DFT results

Task: estimate the DFT-r2SCAN result for the 99Ru Mössbauer spectrum of La8RuIrPd2 (space group P2/m).
Answer: Ru isomer shift relative to Ru metal 0.41 mm/s, Mössbauer quadrupole coupling of ruthenium -0.67 mm/s, electric field gradient Vzz at Ru -8.68 ×10²¹ V/m² and EFG asymmetry parameter η at the Ru site 0.75